compound, space group, functional, constringence from HSE06 hybrid-functional bands, ε_∞ (HSE06-IPA), HSE06 absorption coefficient at 193 nm [per μm]
lanthanum yttrium oxide (La3YO6), Ia-3, HSE06 with independent particles, 40.4, 3.59, 22.56
rubidium sodium chromium oxide (Rb3NaCr2O8), P-3m1, HSE06 with independent particles, 21.3, 3.31, 50.31